Computed values

Task: estimate the PW91 result for the (10-10) surface of 4H-SiC (8.0-Å-thick slab passivated with hydrogen).
Answer: ionization potential 5.08 eV

Task: estimate the DFT-PBE result for the (110) surface of VPtNi in Imm2 (4.3 Å film).
Answer: work function 4.83 eV

Task: estimate the r²SCAN+SOC result for ordered Sn0.1Ge0.2Si0.7 in No. 1.
Answer: hole mass (harmonic mean over directions) 0.192 m_e

Task: estimate the DFT-PBEsol result for zinc at the gallium position in AlGaNAs in No. 156 (with 25% zinc).
Answer: lattice constant a 3.447 Å, lattice constant c 6.100 Å, mean distance from the doped site to its nearest neighbour 1.958 Å and change in volume per atom -2.283 %